Computed values

Task: estimate the PBEsol on HSE06 geometries result for Si on Y's site next to a vacancy of O in cubic Y2O3 [Ia-3] (charge +2, spin 1/2, on the Y site with 6 O at a mean 2.28 Å, about C1 symmetry, nucleus: Si with 4 O at 1.68 to 1.69 Å, part of the defect, 3.74 Å from the atom with the most spin) (remark: the isotropic part lacks core polarization).
Answer: Fermi-contact hyperfine coupling a for silicon-29 2.89 MHz and silicon-29 dipolar hyperfine coupling constant (A∥ − A_iso)/2 -0.32 MHz

Task: estimate the GGA-PBEsol result for the band of the Mo-O stretch of O bonded to Mo (the lower in wavenumber of 2 such; one mode per cell) at the reacting site after the step O-H* + MoOCl4 → O-MoOCl3* + HCl on hydroxylated monoclinic HfO2(-111), with 2.3 terminal OH and 2.3 bridging OH per nm² (1.3 nm² cell) (remark: not checked against measurements; other bonds also changed, which the equation doesn't show; the product may have lower forms).
Answer: infrared band strength per cell for out-of-plane polarisation 25 km/mol

Task: estimate the ωB97X-D3(BJ) result for the gas-phase reaction PtH3F3 + H2 → PtH4F2 + HF (remark: a species has a lower, rearranged form).
Answer: length of the reacting Pt–F bond in the first reactant 1.92 Å, Mayer bond order of the first reactant's reacting platinum–fluorine bond 0.74 and Hirshfeld charge q_Pt in reactant 1 0.66 e

Task: estimate the r2SCAN-D4//ωB97X-D3(BJ) result for the gas-phase dissociative ionization e⁻ + NbF5(thf) → NbF5⁺ + THF + 2 e⁻ (thf: tetrahydrofuran) (remark: not checked against measurements).
Answer: thermochemical threshold at 0 K 14.34 eV

Task: estimate the r2SCAN+rVV10 result for the band of the bend of NH bonded to two Si (mixed with the antisymmetric Si-N stretch of NH bonded to two Si; the 2nd highest in wavenumber of 3 such; one mode per cell) at the reacting site before the step N-HfCl3* + NH3 → N-HfCl2(NH2)* + HCl (earlier: HfCl4 binds at N-H and loses Cl as HCl) on β-Si3N4(0001) with 6.0 NH2 and 6.0 NH per nm² (1.5 nm² cell) (remark: not checked against measurements).
Answer: infrared band strength per cell for out-of-plane polarisation 4.5 km/mol

Q: What does r2SCAN on r2SCAN+rVV10 geometries give for an F atom (bonded to Mo, and to La of the surface; accepting 2 H bonds from O) of intact adsorbed MoF6 on (0001)-oriented hexagonal La2O3 with a hydroxylated surface carrying 10.0 OH sites per nm² (adsorbed at an areal density of 0.83/nm²) (remark: one of several forms of this termination; the surface is metastable, as it has a lower form; a bond of the surface opens)?
A: The atoms-in-molecules (AIM) charge on F in the ground state is -0.71 e.

Q: What does r2SCAN on HSE06 geometries give for Os on Al's site in α-Al2O3 [R-3c] (charge +3, spin 1, about C1 symmetry, nucleus: O with 1 Os at 1.84 Å and 3 Al at 1.94 to 2.19 Å, 1.84 Å from the atom with the most spin) (remark: in a test radical the isotropic part was over 25% off the all-electron value)?
A: The ¹⁷O Fermi contact term is -7.59 MHz and the anisotropic part b of the ¹⁷O hyperfine interaction (A∥ = a_iso + 2b) is -9.93 MHz.

Task: estimate the r²SCAN result for Cl interstitial migration in cubic Ag [Fm-3m] (rate-limiting transition state for 3D diffusion, Cl adjacent to 4 Ag).
Answer: Cl Bader charge -0.51 e and QTAIM atomic basin volume of Cl 17.0 Å³

Q: What does rev-vdW-DF2 give for an ordered monolayer of the thiol C12H26S (R-SH → RS* + ½ H2, R = dodecyl) on bare tetragonal W2N(001), of the β-Mo2N type (3.64 molecules per nm², 2 per cell)?
A: The number of gauche defects in the chains is 0 per cell, the mean number of surface anchoring bonds is 3 per molecule and the bond length ⟨r(S_mol–W_surf)⟩ is 2.72 Å.

Q: What does HSE06 ΔSCF on r2SCAN+rVV10 geometries give for a Cl atom (in Cl2H2O2W; bonded to W) of the adsorbed product of the step O-WCl3(OH)* + H2O → O-WCl2(OH)2* + HCl (earlier: WCl5 binds at O-H and loses Cl as HCl, then H2O replaces the grafted group's Cl with OH, releasing HCl) on α-cristobalite SiO2 (101) with silanol number αOH = 4.9 nm⁻² (single silanols) (adsorbed at an areal density of 0.61/nm²) (remark: not checked against measurements; the product may have lower forms)?
A: The Cl 2p3/2 BE shift (reference: Cl attached to H in HCl vapor) is -2.50 eV.

Task: estimate the HSE06 result for Hf0.5Zr0.5O2 (polar orthorhombic, No. 29) doped with Sr and W on 6.25% and 6.25% of the cation sites respectively (stress-free, one Hf14Zr14Sr2W2O64 SQS, monodomain, 1 = long axis, 3 = polarization direction with fluorite as the nonpolar reference) (remark: not checked against measurements).
Answer: stress-form piezoelectric constant (e33) -1.83 C/m2, stress-form piezoelectric constant (e31) -3.27 C/m2, stress-form piezoelectric constant (e32) -2.00 C/m2, stress-form piezoelectric constant (e15) -0.45 C/m2 and stress-form piezoelectric constant (e24) 0.50 C/m2

Task: estimate the r²SCAN result for an O atom (bonded to 2 Ga and 1 Zn; 3.61 Å from the defect) at an O vacancy (charge +2; the missing O was bonded to 2 Ga and 1 Zn; nearest metals Ga at 1.6 Å, Ga at 2.0 Å, Zn at 2.0 Å, Zn at 3.0 Å and Zn at 3.4 Å) in amorphous oxide of Ga and Zn in the atomic ratio 1:1 (remark: such values missed their lab check; a learned potential made the glass; includes a lasting rearrangement of the glass).
Answer: C_Q(¹⁷O) 5.57 MHz and quadrupole asymmetry parameter η 0.60

Task: estimate the r2SCAN-D4 on a saddle from the learned potential OrbMol-v2 result for the gas-phase protolysis MoHF5 + H2 → MoH2F4 + HF (remark: not checked against measurements; DFT didn't confirm this saddle).
Answer: singlet transition-state energy without ZPE relative to the free reactants 89.5 kJ mol⁻¹

Task: estimate the optB88-vdW//rev-vdW-DF2 result for N2O adsorbed on (111)-oriented rhodium after prior adsorption of 1.9 C₅H₅ groups per nm² (supercell area of 1.57 nm²) (remark: the same calculation in rev-vdW-DF2 missed its lab check on clean surfaces; the clean surface's cell may differ in width).
Answer: adsorption energy relative to that on the clean surface (positive = destabilized) -0.28 eV

Q: What does transition-state theory on RPBE give for Os_1 on Al(111) (remark: the same calculation in r2SCAN+rVV10 missed its lab check on barriers; it's partly embedded in the top layer; the prefactor is assumed, and may be tenfold off)?
A: The hopping rate per path in the easiest direction at 25 °C is 14000 s⁻¹, the hopping rate per path in the easiest direction at 100 °C is 950000 s⁻¹, the hopping rate per path in the easiest direction at 250 °C is 1.3e+08 s⁻¹ and the hopping rate per path in the easiest direction at 400 °C is 2.1e+09 s⁻¹.

Task: estimate the r2SCAN+rVV10 result for zinc blende Zn0.67Mg0.33O with Si on 2.08% of the cation sites and compensating vacancies on 2.08% of the cation sites (stress-free, one quasi-random Zn30Mg16SiO48 cell) (remark: not checked against measurements).
Answer: E − Ewz 27.1 meV per formula unit

Task: estimate the transition-state theory on r2SCAN+rVV10 result for the etch step (*Si)2(*SiCl)SiCl + HCl(g) → (*Si)(*SiCl)SiCl2 + *SiH (HCl breaking the Si-Si back bond; doped with As; As in place of a subsurface Si, two bonds from the site) on Si(100)-(2×1), with one Cl on each dimer atom (1.18 nm² cell) (remark: this method missed its lab check on barriers; a lower path may exist; a state is metallic, and so sensitive to the k-mesh; for very heavy doping, and the dopant's effect is uncertain by about 0.1 eV; other bonds change too).
Answer: log10 reaction rate (s⁻¹ per free site, from gas, 1 Torr, 25 °C) -22.1, log10 reaction rate (s⁻¹ per free site, from gas, 1 Torr, 250 °C) -11.4, log10 reaction rate (s⁻¹ per free site, from gas, 1 Torr, 600 °C) -5.6, log10 of the elementary-step rate constant in s⁻¹ from the adsorbed state at T = 25 °C -16.4 and log10 of the elementary-step rate constant in s⁻¹ from the adsorbed state at T = 250 °C -4.9

Task: estimate the PBEsol + Kubo-Greenwood result for N atoms dispersed at random in the lattice interstices of tetragonal Al3Ti intermetallic [I4/mmm] (tetragonal D022, 6.2 defects for every 100 host lattice sites, static atoms, orientationally averaged) (remark: not checked against measurements).
Answer: residual resistivity ρ0 110 μΩ cm and ratio of residual resistivity ρ0 to defect content 18 μΩ cm per % of sites

Task: estimate the DD-r2SCAN result for N replacing As adjacent to a Ga vacancy (NAs–VGa) in GaAs (gallium arsenide) (charge-state-specific ground-state geometry) (remark: the spin is unsure).
Answer: defect relaxation volume in charge state -1 at EF = E_VBM -30.1 Å³, relaxation volume at charge -1, Fermi level at the bottom of the conduction band -48.3 Å³, dE_f/dε_∥ ((001) biaxial strain, tension positive, charge state -1, EF = E_VBM) 161 meV/%, dE_f/dε for uniaxial stress ∥ [110] (ε > 0 in tension, q = -1, EF = E_VBM, min. over orientations) 27 meV/% and strain coefficient of the formation energy (tension positive) for uniaxial loading along [110] with free lateral relaxation, most positive over orientations, charge -1, Fermi level at EV 131 meV/%

Task: estimate the LAK on r2SCAN geometries result for an O atom (bonded to 4 Zn; 3.70 Å from the defect) at interstitial H (charge -1; as a hydroxyl; nearest metals Zn at 2.3 Å, Zn at 2.4 Å, Zn at 2.5 Å, Zn at 2.6 Å and In at 2.8 Å) in a-In–Ga–Zn–O with cation ratio In:Ga:Zn = 2:1:3 (remark: such values missed their lab check; a learned potential made the glass; metals trap two of the electrons, and in HSE06 such forms are almost never as stable as charge +1; includes a lasting rearrangement of the glass).
Answer: C_Q(¹⁷O) 2.21 MHz

Task: estimate the r²SCAN result for an O atom (bonded to 1 In and 2 Ga at 1.84 to 2.16 Å) in amorphous InGaZnO4 generated with a cooling rate of 3 K/ps (quenched structure 6, no defects) (remark: such values missed their lab check; a learned potential made the glass).
Answer: C_Q(¹⁷O) 5.87 MHz and quadrupole asymmetry parameter η 0.55

Q: What does r²SCAN give for C replacing P adjacent to Sn replacing In (CP–SnIn) in InP (indium phosphide) (charge 0, atom: In with 1 C at 2.27 Å and 3 P at 2.59 to 2.60 Å, 2.3 Å from the defect)?
A: The QTAIM atomic charge of In in the ground state is 0.90 e and the Bader charge difference Δq of In (defective minus pristine crystal) is 0.08 e.

Task: estimate the r²SCAN result for a free-standing 0.65 nm thick (11-20) film of MoP [P-6m2] (4 atomic layers, with 5.6 O atoms/nm² adsorbed in an ordered layer on the top face, in a competing spin state with moments of up to 1.06 μB that sum to 1.12 μB) (remark: a lower magnetic state may have been missed; magnetic here, unlike the bulk, perhaps spuriously; functionals differ widely on its moments).
Answer: relative energy per cell of 9 atoms (reference spin state: largest moment 0.19 μB, sum of moments 0.25 μB) 0.031 eV

Task: estimate the r2SCAN+rVV10//rev-vdW-DF2 result for the elementary step *Al(CH3CH(CH2)CH3)2Cl → *Al(CH3CH(CH2)CH3)2 + *Cl over the Al-terminated NiAl (100) facet (remark: the same calculation in rev-vdW-DF2 missed its lab check).
Answer: forward activation barrier from the adsorbed reactant 0.30 eV and TS energy vs. gas-phase reactant -2.11 eV

Q: What does HSE06 ΔSCF on r2SCAN+rVV10 geometries give for a surface O atom (bonded to 2 Zr, and to B of the adsorbate; level with the adsorbate-free surface's top heavy atom) beside intact adsorbed BF3 on clean (-111) face of ZrO2 in the monoclinic phase (adsorbed at an areal density of 0.75/nm²) (remark: its lab check passed, but had no case like this)?
A: The O 1s BE (vs. E_vac of the adsorbate-free surface, one-point calibration to experiment) is 535.87 eV and the O 1s core-level shift with respect to the substrate line is 0.70 eV.

Q: What does PBE0-D3(BJ)/SMD//B3LYP-D4 give for germanium–germanium bond cleavage of Ge(GeH3)2(OH)–GeH3 by acid hydrolysis with H3O⁺ in water, modelling germanium (3 additional explicit water molecules, 1 M etchant, direct pathway without adduct formation) (remark: this method missed its lab check; the change with temperature is unreliable; probably too high, as the hydronium must stay beside the bond; ωB97M-V's barriers for Ge and SiGe are far above those from measured etch rates)?
A: The log10 of the per-bond transition state theory rate in s⁻¹ at 80 °C in 1 M etchant is -13.1 and the log10 of the per-bond transition state theory rate in s⁻¹ at 160 °C in 1 M etchant is -10.2.

Task: estimate the r²SCAN result for a V_O defect in the vicinity of the interface between a-Al2O3 and the (11-20) surface of ZnO (3.8 Å deep in ZnO, measured from interface 1, 4-fold coordinated by Zn) (remark: one site in one model; shallow levels aren't counted).
Answer: thermodynamically stable charge state for EF at the ZnO valence band maximum 2 e and stable charge q at the ZnO conduction-band edge Fermi level position 0.00 e

Task: estimate the HISS result for Os replacing Ti (OsTi) in tetragonal SrTiO3 [I4/mcm] (spin magnetic moments of 1 and 0 μB in charge states -1 and -2, respectively) (remark: depends on the cell's size; may include a distortion of the host itself; such values missed their lab check).
Answer: vertical photoionisation energy for electron release from charge state -2 0.90 eV and vertical optical emission energy, defect to valence band, charge -2 before capture 3.16 eV

Task: estimate the ωB97X-D3(BJ) result for vapor-phase GeH2 insertion into a bond of BCl3 producing BCl2GeH2Cl.
Answer: ΔS of reaction at 1 bar and 298 K -139.4 J/(mol K) and ZPE contribution to the enthalpy of reaction 14.1 kJ mol⁻¹

Q: What does PW6B95-D3(BJ)//ωB97X-D3(BJ) give for the gas-phase reaction Ta(CH3)2Cl2I + HI → Ta(CH3)Cl2I2 + CH4 (remark: the same calculation in ωB97M-V missed its lab check on activation energies)?
A: The Δ‡H at 298 K (singlet PES, referenced to separated reactants) is 29.2 kJ mol⁻¹.

Q: What does PBEsol ΔSCF on HSE06 geometries give for a Zr atom (bonded to 6 O at 2.02 to 2.24 Å; 2.1 Å from the defect's centre; 0.8 Å into the amorphous ZrO2 from the interface) at an O vacancy (charge +2; 1.9 Å into the amorphous ZrO2 from the interface) in a stack of all-amorphous ZrO2-on-Al2O3 stack (remark: atoms' shifts narrowly missed their lab check; one small model of the interface; includes a wider rearrangement of the stack; atoms move off their sites; the defect has rebonded away from its first site)?
A: The EB − ⟨EB⟩ for Zr 3d (average taken inside the amorphous ZrO2 without the defect) is 0.63 eV, the initial-state Zr 3d CLS vs. the mean line of the defect-free a-ZrO2 interior is 0.47 eV and the core-hole relaxation contribution to the Zr 3d chemical shift vs. the defect-free a-ZrO2 interior average is 0.16 eV.

Q: What does RPBE//rev-vdW-DF2 give for the elementary step (CH3)3CNH2* + * → CH3C(CH2)(CH3)NH2* + H* on Pt(111) (remark: not checked against measurements)?
A: The reaction energy E_rxn, non-interacting separate adsorbates is 0.23 eV.